First-principles data

r2SCAN+rVV10 shifted to the HSE06 gap predicts that C14H24Cl12MnN8Nb6 (Fm-3m) has a direct contribution to the absorption coefficient at 589 nm of 63 per μm and a limiting efficiency of a 0.5-micrometre-thick solar cell based on the direct absorption spectrum of 9.5 %.

DFT-HSE06 gives C16H15BrN2OS2 (P-1) a calculated min. direct gap of 2.96 eV and a calculated E$_{g}$^SOC of 2.86 eV.

DFT-r2SCAN predicts that Ba$_{3}$Ag$_{4}$Zn$_{2}$ (C2/m) has a V$_{zz}$ at the Zn nucleus of 5.71 ×10²¹ V/m², a zinc electric field gradient (EFG) asymmetry parameter of 0.06, a magnitude of e²qQ/h at the Zn site of 16.8 MHz and a Zn NQR frequency ν$_{NQR}$ (highest line) of 5.05 MHz.

DFT-r2SCAN gives SrAg2F4 (C2/m) a V$_{zz}$ at the Ag nucleus of -6.22 ×10²¹ V/m², a silver electric field gradient (EFG) asymmetry parameter of 0.94, a V$_{zz}$ at the Sr nucleus of 6.85 ×10²¹ V/m², a strontium electric field gradient (EFG) asymmetry parameter of 0.68, a magnitude of e²qQ/h at the Sr site of 50.5 MHz and a Sr NQR frequency ν$_{NQR}$ (highest line) of 8.09 MHz.

r2SCAN+U shifted to the HSE06 gap gives farringtonite-type Co$_{3}$(PO$_{4}$)$_{2}$ (P2$_{1}$/c) a refractive index in the long-wavelength limit of 1.69, an optical dielectric constant of 2.84, a refractive index at a wavelength of 589 nm of 1.71, a long-wavelength Δn of 0.038, a 589 nm birefringence of 0.041 and an Abbe number V$_{d}$ of 51.

DFT-r2SCAN predicts that RaMg$_{2}$H$_{6}$ (P4/mmm) has an n-type DOS effective mass of 0.40 m₀, a N$_{c}$ at 300 K of 6.4e+18 cm^-3, an energy of the next conduction band above the lowest one of 1.33 eV, a hole mass of 0.78 m₀, a hole DOS effective mass of 1.3 m₀ and a N$_{v}$ at 300 K of 3.6e+19 cm^-3.

DFT-r2SCAN predicts that CsGaHP3O10 (P2/c) has a m*$_{h}$ (4° off [101]) of 2.8 m₀, a m*$_{h}$,b of 3.4 m₀ and a m*$_{h}$ (15° off [10$\bar{1}$]) of 3.9 m₀.

r2SCAN+rVV10 gives Tl$_{3}$NpSb$_{3}$Se$_{8}$ (R$\bar{3}$m) a separation of the two highest valence bands in the VBM spin channel of 0.39 eV.